Within r2SCAN, defect complex of W_In and H near the interface of amorphous HfO2 on amorphous In3GaZn2O8 (distance from interface 1 into the amorphous In3GaZn2O8: 6.6 Å) (remark: one site in one model; not checked against measurements) is found to have a binding energy (positive if bound) relative to interstitial H 6.3 Å into the amorphous In3GaZn2O8, Fermi level at the VBM of amorphous In3GaZn2O8 of -0.10 eV, an E_b (positive if bound) vs. interstitial H 6.3 Å into amorphous In3GaZn2O8, E_F at mid-gap of amorphous In3GaZn2O8 of -0.10 eV and an E_b (positive if bound) vs. interstitial H 6.3 Å into amorphous In3GaZn2O8, E_F at the conduction band minimum of amorphous In3GaZn2O8 of -0.10 eV.